Cl-covered monoclinic HfO2(-111), 9.2 Cl atoms/nm², reaction Hf* + 4 Cl* + 2 Hhfac(g) → Hf vacancy + HfCl2(hfac)2(g) + 2 HCl(g) at a top Hf atom (originally bonded to 4 O and 3 Cl), 1.31 nm² surface cell / r2SCAN+rVV10 (remark: this method missed its lab check on which materials etch; includes the strain of a crowded layer; may include a rearrangement of the surface) / energy of the overall reaction per atom removed 0.66 eV
BaTiO3 with the perovskite structure, (111) film clamped to the lattice of SrRuO3, space group R3m, pseudocubic axes a ≤ b ≤ c, single domain at 0 K and fixed strain / r2SCAN+rVV10 with PBEsol's Born charges and ε∞ (remark: this method missed its lab check; functionals disagree over twofold along one direction; the cell is polar, so this may be a frozen ferroelectric's response) / lowest eigenvalue of ε(0) 49.6 / intermediate principal static dielectric constant 74.5 / largest eigenvalue of the static dielectric tensor 74.6
isolated neutral K–Bi atom pair, lowest unrestricted SCF solution located / scalar-relativistic r2SCAN / spin-squared expectation value ⟨S²⟩ at 0.3 Å 2.01 / spin-squared expectation value ⟨S²⟩ at 0.35 Å 2.02 / spin-squared expectation value ⟨S²⟩ at 0.4 Å 2.01 / spin-squared expectation value ⟨S²⟩ at 0.45 Å 2.01 / spin-squared expectation value ⟨S²⟩ at 0.5 Å 2.02 / spin-squared expectation value ⟨S²⟩ at 0.6 Å 2.01
5-layer stack of WS2 in AbA BcB CbC BcB CbC stacking, stacking sequence read from the bottom up, capital letters denote anions / rev-vdW-DF2 with spin-orbit coupling (remark: not checked against measurements) / mean on-site electrostatic potential of layer 2 with respect to that of layer 1 (layers labeled from the bottom) -51.9 mV / mean on-site electrostatic potential of layer 3 with respect to that of layer 2 (layers labeled from the bottom) -0.9 mV / mean on-site electrostatic potential of layer 4 with respect to that of layer 3 (layers labeled from the bottom) -0.1 mV / mean on-site electrostatic potential of layer 5 with respect to that of layer 4 (layers labeled from the bottom) -8.1 mV
nickel silicide NiSi in #62, carbon atoms inserted at random interstitial positions, defect-to-lattice-site ratio 6.2:100, initialized at the site selected by a machine-learned force field, phonons excluded, orientational average / r2SCAN + Kubo-Greenwood on PBEsol geometries (remark: not checked against measurements; the interstitials may not be on their most stable site; another site could change it twofold or more; many defects may have changed form on relaxing; a cell changed shape, which a film might not allow) / electrical resistivity in the T → 0 limit 141 μΩ-cm / residual resistivity per unit defect concentration 23 μΩ cm per % of sites
beta-Si3N4 in P63/m, vacancy of Si, charge -1, spin 1/2, about C1 symmetry, nucleus: N with 3 Si at 1.73 to 1.75 Å, 2.85 Å from the atom with the most spin / r2SCAN on HSE06 geometries (remark: in a test radical the isotropic part was over 25% off the all-electron value) / ¹⁴N isotropic hyperfine coupling constant 3.13 MHz / ¹⁴N anisotropic hyperfine constant b (A∥ = a + 2b) 1.47 MHz
H3PO4-induced rupture of the Zn–O bond of Zn(OH)(H2O)2–OZn(OH)(H2O)2 in aqueous medium (cluster representing an oxide of In, Ga, Zn or Sn, like IGZO or ITO), 3 extra explicit H2O, [etchant] = 1 M, incoming ligand coordinates to the metal first / LC-ωPBE-D3(BJ)/SMD//B3LYP-D4 (remark: this method missed its lab check; the change with temperature is unreliable; the metal has fewer neighbors than in many solids, so may react far more easily than its film; the metal may hold too few waters; ωB97M-V's barriers on metals are below measured ones; forms with a further bridge, which can be much lower, were left out) / decadic logarithm of the Eyring–Polanyi rate per bond in s⁻¹ at 80 °C with etchant at 1 mol dm⁻³ 9.3 / decadic logarithm of the Eyring–Polanyi rate per bond in s⁻¹ at 160 °C with etchant at 1 mol dm⁻³ 10.0
splitting of chemisorbed NH2 into adsorbed NH and a hydrogen adatom on Si-terminated MoSi2(112) with the tetragonal structure / RPBE//rev-vdW-DF2 / E_a from the adsorbed reactant 1.92 eV
4H-SiC in P63mc, interstitial O, 4H polytype, charge -2, no free-carrier scattering, 1e20 defects/cm³, averaged over directions / PBEsol (partly with r2SCAN force constants) + T-matrix and Boltzmann transport (remark: the same calculation in r2SCAN missed its lab check on dopants that give free carriers; the defect's scattering is probably a little low) / lattice thermal conductivity κ_L at 300 K for a boundary mean free path of 20 nm 25.6 W/mK / lattice thermal conductivity κ_L at 300 K for a boundary mean free path of 100 nm 59.1 W/mK / lattice thermal conductivity κ_L at 300 K for a boundary mean free path of 1000 nm 128 W/mK
decomposition of surface-bound Al(CH3)Cl2 to surface-bound Al(CH3)Cl and chlorine adatom on Mo(321) / rev-vdW-DF2 (remark: the saddle is mainly another motion than the bond's breaking; further bonds break past the saddle) / stretched Al-Cl bond length in the TS geometry (bond breaking) 2.54 Å / imaginary frequency of the transition state (magnitude, rigid slab) 31 cm-1 / Bader charge on the adsorbate in the transition state (net) -0.51 e / ZPE correction to the forward barrier 0.00 eV
zinc blende Al0.75Sc0.25N with Y on 8.33% of the cation sites, stress-free, one quasi-random Al32Sc12Y4N48 cell / HSE06 on r2SCAN+rVV10 geometries (remark: not checked against measurements) / energy relative to the wurtzite phase 123.3 meV per formula unit
decomposition of SiH2* to SiH* and H* on the Sc/Si-terminated (010) surface of ScSi indexed with c < a < b / r2SCAN+rVV10//rev-vdW-DF2 (remark: the same calculation in rev-vdW-DF2 missed its lab check; the program warned about an electronic state; the barrier may be too low, as DFT didn't follow the whole path) / E_a from the adsorbed reactant 0.22 eV
amorphous multicomponent oxide with In, Ga and Zn cations in a mole ratio of 3:1:1, 42 In atoms, pristine structure from quench run 4 / r2SCAN with semicore states (remark: such values missed their lab check, which had only other elements; a learned potential made the glass) / overall mean magnitude of the ¹¹⁵In NMR quadrupolar coupling C_Q 226 MHz / mean absolute ¹¹⁵In C_Q of the 20 InO5 sites 235 MHz / mean absolute ¹¹⁵In C_Q of the 22 InO6 sites 218 MHz
diamond cubic Si in Fd-3m, Co on Si's site, charge -1, spin 1, about Cs symmetry, nucleus: Si with 4 Si at 2.35 to 2.36 Å, 5.93 Å from the atom with the most spin, mean of 4 alike / r2SCAN on HSE06 geometries (remark: the isotropic part lacks core polarization) / A_iso(²⁹Si) -9.08 MHz / silicon-29 dipolar hyperfine coupling constant (A∥ − A_iso)/2 -1.06 MHz
clean W(110), reaction MoCl5 → MoCl4* + Cl* at a full inhibitor layer of 1,2,4-triazole (bound by triazole → C2H3N3*; 2.7 per nm²), less one molecule per cell,, 1.48 nm² supercell / r2SCAN+rVV10 (remark: not checked against measurements) / transition-state energy relative to the separated reactants -6.57 eV / reaction barrier from the adsorbed state 0.21 eV / shift of the transition-state energy by the inhibitor, inhibited less uninhibited surface, each at its best site 0.19 eV / ΔE_rxn (separated reactants → adsorbed products) -6.62 eV
elementary step CCN* → CN* + C* on NiAl(110) with mixed Al/Ni termination / RPBE//rev-vdW-DF2 (remark: not checked against measurements) / reaction energy E_rxn, non-interacting separate adsorbates 0.35 eV
gaseous CF3OH⁻, doublet, in loosely held pieces, anion of: trifluoromethanol / ωB97X-D3(BJ) / least positive fluorine partial atomic charge (Hirshfeld) -0.35 e / Hirshfeld charge of the most positive fluorine atom -0.21 e / Hirshfeld atomic charge of C 0.01 e / min. Hirshfeld spin on one F atom 0.00 / maximum Hirshfeld atomic spin population for F 0.10 / integrated spin density on the C atom (Hirshfeld partitioning) 0.60
gas-phase reaction cyclo[C(CH3)CH2CH2CH2CH2CH] → cyclo[C(CH3)CHCH2CH2CHCH] + H2 / transition-state theory on r2SCAN-D4//PBE0-D3(BJ) with Lindemann falloff (remark: the same calculation in ωB97M-V missed its lab check on main-group rates) / base-10 logarithm of the reaction rate constant in s⁻¹ at 300 °C in N2 at 100 Pa -8.5
three-step thermal ALD of Al3Ta with TaCl5, AlI3 and H2 pulses, in that order, on Al-terminated Al3Ta(110), doses: 10 Pa for 2 s then 100 Pa for 10 s then 100 Pa for 10 s, with 5 s purges / a mean-field microkinetic model on r2SCAN+rVV10//rev-vdW-DF2 (worse than guessing on published processes) (remark: this model missed its lab check; saturation is unsure, as dense layers rebuild the surface; no growth of Al3Ta; that may be false, as this functional puts deposition too far uphill; not yet steady) / net per-cycle Al growth at 100 °C -0.011 atoms/nm² / net per-cycle Ta growth at 100 °C 0.00 atoms/nm²
amorphous In-Ga-Zn oxide (In:Ga:Zn = 10:1:1), In atom (neighbours O at 2.06, 2.07, 2.13, 2.16 and 2.26 Å; nearest metal Ga at 2.92 Å; 2.65 Å from the defect) at interstitial H (charge +1; as a hydroxyl; nearest metals In at 2.5 Å, In at 2.7 Å, Ga at 2.7 Å, In at 2.8 Å and In at 2.9 Å) / HSE06 on r2SCAN geometries (remark: such values missed their lab check, which had only other elements; a learned potential made the glass; includes a lasting rearrangement of the glass) / indium-115 quadrupolar coupling C_Q -301 MHz / EFG tensor asymmetry 0.85
bare C54-TiSi2(001), Si atom (in SiH3; bonded to 3 H, and to 2 Si and 2 Ti of the surface) of reacted Si2H6 (split into 2 × SiH3 (on Si and Ti)), coverage 0.64 per nm² / r2SCAN ΔSCF on r2SCAN+rVV10 geometries (remark: its lab check passed, but had no case like this; the thin slab distorts; the surface is metastable, as it has a lower form; other products may be lower) / Si 2p3/2 XPS peak position on a Fermi-referenced binding-energy scale calibrated with one measured line 100.17 eV / XPS chemical shift of Si 2p3/2 from the substrate component 1.19 eV / Si 2p3/2 initial-state shift vs. the substrate line 0.78 eV / ΔBE_final(Si 2p3/2) vs. substrate peak 0.41 eV
titanium at the Σ5 [001](310) symmetrical tilt grain boundary in fcc rhodium, areal solute density 1.09 atoms/nm² / r²SCAN (remark: this method missed its lab check) / E_seg at the most stable site (reference: most stable site in bulk Rh, negative = bound) -0.18 eV
amorphous multicomponent oxide with In, Ga and Zn cations in a mole ratio of 5:1:6, O atom (neighbours Zn at 1.95 Å (which has 4 O), In at 2.14 Å (5 O), In at 2.14 Å (4 O); 2.79 Å from the defect) at an O vacancy holding one H (charge 0; as H on metal; the missing O was bonded to 3 In and 1 Zn; nearest metals Zn at 1.9 Å, In at 2.5 Å, Zn at 2.6 Å, In at 2.6 Å and In at 2.8 Å) / LAK on r2SCAN geometries (remark: a learned potential made the glass; the structure isn't a minimum in HSE06; it may ionize in a larger cell; this form is never the stable one in HSE06) / site-projected s spin magnetisation (PAW sphere) 0.006 electrons / p-orbital spin population in the atom's PAW sphere 0.069 electrons
one In atom on free-standing monolayer 1H-WSe2 with two Se vacancies, one in each face and as close as they can be / rev-vdW-DF2 on r2SCAN+rVV10 geometries (remark: the same calculation in r2SCAN+rVV10 missed its lab check) / E_ads at the most favorable site, referenced to the isolated atom, positive for binding 2.07 eV / energy at the global minimum site vs. adatom on the pristine sheet -1.36 eV
Nb in #229, N in an interstitial position (N_i) / r2SCAN + defect scattering theory / dilute-limit defect resistivity per at.% 4.82 μΩ cm per at.%
gaseous Sn(OH)(Me-amd), name: (N,N'-dimethylacetamidinato)(hydroxo)tin / ωB97X-D3(BJ) / zero-point energy 3.933 eV
(001)-oriented polar orthorhombic Hf0.5Zr0.5O2 (space group Pca2_1) between short-circuited titanium-terminated TiN(111) electrodes, 6-cation-layer ordered-alloy film, NaCl-type TiN coherently strained to it, single domain, atomically abrupt interfaces, cubic fluorite as the polarization reference / r2SCAN+rVV10 (remark: not checked against measurements; the film is so thin that its interfaces distort its middle; the film became distorted at an interface) / normalized out-of-plane polarization P/P_bulk in the middle of the film 83 %
an extra Zn atom in borosilicate glass with four B to 15 Si, charge 0, mean over cells / r²SCAN (remark: the glass is a bond-switching model) / Zn Bader charge, transition-state configuration of migration 0.14 e / M_tot at the migration TS 0 Bohr magnetons / distance between Zn and the closest neighboring atom in the activated state of migration 2.58 Å / host strain energy at the saddle point of the hop 0.36 eV
wurtzite AlN with Sc on 50% of the cation sites, with the dopants filling adjacent basal planes in turn, stress-free, Al24Sc24N48 cell, uniform polarization reversal through the layered hexagonal structure / PBEsol (remark: not checked against measurements) / polarization switching barrier 20.2 meV per formula unit / E_reversed − E_initial (dopants fixed in place) 0.0 meV per formula unit
LiMg2Ga in Fm-3m, r2SCAN structure / r2SCAN with spin–orbit coupling + Boltzmann transport with a constant relaxation time (remark: the same calculation in r2SCAN missed its lab check on Hall coefficients for a constant mean free path) / low-field Hall coefficient R_0 at T = 295 K 7.43 ×10⁻¹⁰ m³/C
HfZrO4 in Pc, La on Zr's site, polar orthorhombic phase, Hf and Zr in alternate (001) planes, charge 0, spin 1/2, about C1 symmetry, nucleus: O with 1 Zr at 2.12 Å, 2 Hf at 2.13 to 2.24 Å and 1 La at 2.44 Å, 4.67 Å from the atom with the most spin / HSE06 (remark: a lower, rearranged state exists) / smallest-magnitude principal value of the ¹⁷O hyperfine tensor -0.96 MHz / ¹⁷O A-tensor eigenvalue of intermediate magnitude -0.97 MHz / ¹⁷O HFC principal value A_ii (greatest in magnitude) -9.07 MHz / core contribution to the ¹⁷O Fermi contact term 2.24 MHz
Au-Al compound AuAl2 in #225, native Au interstitial (Au_i) / RPBE (remark: the same calculation in r2SCAN missed its lab check on diffusion in compounds) / migration barrier 1.13 eV / activation energy for diffusion (formation + migration), stoichiometric crystal at 300 °C 2.43 eV